DFT results

Ba₅Sb₄ (space group P2₁/c, no. 14), Ba-site K (K_Ba) (site 1 of 3), 1 in 20
functional: hybrid DFT (HSE06)
remark: doubtful: it includes the strain energy of another functional's geometry
substitutional energy: 1.61 eV

hafnium(IV) telluride (space group P-3m1, no. 164), under -2.4% of biaxial strain in the (0001) plane
functional: rev-vdW-DF2
lattice parameter a: 3.841 Å
cell length c: 6.782 Å
experiment: unstrained HfTe2 (hexagonal, P-3m1): a = 3.95, c = 6.66 Å

Ti₆ZnAs₂ (space group P31m, no. 157), neutral Ti-on-Zn antisite (Ti_Zn), 54-atom cell
functional: r2SCAN+SOC
mean density of states in a window of roughly ±0.4 eV centred on EF: 0.729 states/eV per atom

Mg3La2Zn3 (space group R3m), (11-20) surface, 10.0 Å film
functional: hybrid DFT (HSE06)
mean density of states in a window of roughly ±0.2 eV centred on EF: 0.427 states/eV per atom

Hf₄AlC₃ (space group P6₃/mmc, no. 194)
functional: PET-OMat-S (machine-learned potential)
ΔEf: -0.89 eV/atom

mercury(II) selenide (space group Pnma, no. 62), sheet, 3 layers
functional: HSE06+D3
ionization potential (IP): 5.58 eV
experiment: HgSe (F-43m): ionisation energy = 5.8 eV (photoelectric threshold)

Na₂HgBr₄ (space group Cmmm, no. 65), neutral Hg monovacancy (V_Hg), 28-atom cell
functional: TM
net μ_spin per cell: 2 μ_B
largest on-site spin moment: 0.165 μ_B

Hf2ZrSnS8 (space group C2/m)
functional: HSE06+D3(BJ)
conduction-band effective mass: 0.54 m_e